Simulation summary

Crystal, Symmetry, Functional, Remark, Formation energy per atom [eV atom⁻¹]
As2PbS4, R-3m, LDA, -, -0.36
Bi4Se3, R-3m, r²SCAN+D3(BJ), -, -0.30
BiCsKLaTe4, P2/m, AM05, -, -1.00
FMg6NSiSn, F-43m, vdW-DF3-opt1, -, -0.76
BiO6Sr3, R-3, r2SCAN, -, -2.19
GeMnRu, P6_3/mmc, LDA, -, -0.07
AlO4W, Cmmm, RPA@r²SCAN, -, -2.61
C10H8N2, P2_1/c, vdW-DF3-opt1, doubtful: it includes the strain energy of another functional's geometry, 0.13
BiGaNb2Rh2, I-42d, PBEsol, -, -0.34
BaFNaSe, P4/nmm, PBEsol, -, -2.37
Mo4Se5Te3, P3m1, r2SCAN, doubtful: it includes the strain energy of another functional's geometry, -0.55
CoNiInSb, Pmn21, TM, doubtful: it includes the strain energy of another functional's geometry, -0.13
ordered TlBr0.8I0.2, C2/m, HSE06, doubtful: it includes the strain energy of another functional's geometry, -0.94
CdPb2Br6, R-3m, HSE06, doubtful: it includes the strain energy of another functional's geometry, -1.02
Au4LuO8Y, I-4, SevenNet-l3i5 (machine-learned potential), -, -1.36
Cs2HKO8Te2, C2/m, PBEsol+D3(BJ), doubtful: it includes the strain energy of another functional's geometry, -1.36
Fe3Ir2Ni6Pd, Pmm2, MACE-MPA-0 (machine-learned potential), -, -0.06
AgLaSSrTe2, Cmcm, PET-OMAD-S (machine-learned potential), -, -1.37
CuScSe2, P3m1, LDA, doubtful: it includes the strain energy of another functional's geometry, -1.12
Tl3NbP2Cl2, Fmm2, rev-vdW-DF2, -, -0.44
N4NbTi4, I4/m, r2SCAN, -, -1.72
AuTi2Zr2, Cmmm, optB88-vdW, doubtful: it includes the strain energy of another functional's geometry, -0.18
KNp2S6, Immm, SevenNet-l3i5 (machine-learned potential), -, -1.16
ordered LaTa0.5Nb0.5N2O, Pm, r2SCAN, -, -2.18
CoCu2, I4/mmm, MACE-MPA-0 (machine-learned potential), -, 0.13
CoCu4In, Pm, r2SCAN, doubtful: it includes the strain energy of another functional's geometry, 0.16
BiGa2Sb, P-4m2, rSCAN, doubtful: it includes the strain energy of another functional's geometry, -0.14
Ag5ClSe2, C2/m, PET-OMat-S (machine-learned potential), -, -0.18
MnRhSe4, C2/m, rev-vdW-DF2, -, -0.42
O3PbZn2, Immm, BLYP, doubtful: it includes the strain energy of another functional's geometry, -1.17
Br3Cd3Sb, Pm-3m, SCAN, -, -0.66
AsCoNi, F-43m, RPA@PBEsol, doubtful: it includes the strain energy of another functional's geometry, -0.12